As on N's site next to Cd on Ga's site in wurtzite GaN (space group P63mc) (charge 0, spin 1/2, about Cs symmetry, nucleus: Cd with 3 N at 2.12 to 2.13 Å and 1 As at 2.47 Å, part of the defect, 2.47 Å from the atom with the most spin) was studied in r2SCAN on HSE06 geometries (remark: the isotropic part lacks core polarization), where its isotropic hyperfine parameter a(¹¹¹Cd) equals 243 MHz and its anisotropic ¹¹¹Cd hyperfine coupling constant b (A∥ = a + 2b) equals -71.8 MHz.